Calculated properties

orthorhombic Y<sub>2</sub>Sc<sub>2</sub>Sb<sub>3</sub>Te [Cmmm, #65] by DFT-r2SCAN -> density 5.660 g/cm³, mean distance to the nearest neighbour 3.002 Å, lattice constant a 8.594 Å, lattice constant b 12.10 Å, lattice constant c 4.292 Å, mean distance from Sc to its 6 nearest neighbours 3.034 Å